Simulation summary

Crystal; Space group; Case; Theory; Remark; Isotropic ⁹¹Zr hyperfine coupling a [MHz]
monoclinic ZrO2; P21/c; Cl on O's site next to N on O's site, charge +3, spin 1/2, on the O site with 3 Zr at a mean 2.09 Å and the O site with 3 Zr at a mean 2.09 Å, about C1 symmetry, nucleus: Zr with 7 O at 2.03 to 2.28 Å, 3.1 Å from the atom with the most spin; HSE06; "the isotropic part is numerically unsure by about 3 MHz; the isotropic part lacks core polarization"; -19.3
HZO; Pc; pair made of silicon incorporated on the hafnium sublattice and silicon incorporated on the hafnium sublattice, polar orthorhombic phase, Hf and Zr in alternate (001) planes, charge +1, spin 1/2, about C1 symmetry, nucleus: Zr with 7 O at 2.09 to 2.29 Å, 3.7 Å from the atom with the most spin; HSE06; "a lower, rearranged state exists; the isotropic part is numerically unsure by about 3 MHz; the isotropic part lacks core polarization"; 2.49